crystal	symmetry	functional	spectral extent of optical hyperbolicity [eV]	mean ε2 over 800–2500 nm (interband only, no Drude term)
Ni5Ir4Si4	I4/m	r²SCAN	0.00	42
La2Pt	Pnma	r²SCAN	0.00	40
La3Ge2Si4	C2/m	r²SCAN	0.00	35
Mg4NiAu3	P4/mmm	r²SCAN	0.00	40